| Compound | Space group | Case | Method | Remark | Result |
|---|---|---|---|---|---|
| rhombohedral Hf₃Si₄C₇ | #160 | - | HSE06 | - | m_e* 0.66 mₑ |
| hexagonal TiAlB₄ | #191 | 2 + 2 superlattice | PBEsol | - | phonon-limited in-plane resistivity ρ_ab at room temperature 9.946 μΩ cm; phonon-limited resistivity along the c axis at room temperature 17.39 μΩ cm; λ_ep 0.314; electronic MFP λ_e (T = 300 K) 14.52 nm |
| Mg3Sc4Ru | P4/mmm | - | HSE06 | - | heat of formation -0.29 eV per atom |
| Ge2SeTe | R3m | +3% uniaxial strain along [1-100] | LAK | - | calculated E_g 0.34 eV |
| tetragonal MgCdSi₂As₄ | #82 | - | PET-MAD-S 1.6+D3(BJ) (machine-learned potential) | - | K_0 64 GPa |
| Sb4Al3PAs6 | R3m | - | PBEsol | doubtful: it relaxed to a cell whose proportions differ from the given one's by over 8% | heat of formation 0.01 eV per atom |
| trigonal Ga₃Al₃TeSe₂S₃ | #157 | - | HSE06+D3(BJ) | - | volume per atom 23.2 A^3/atom |
| trigonal InAl₂P₃ | #156 | at 3 GPa | LDA | - | calculated lowest direct bandgap 1.873 eV |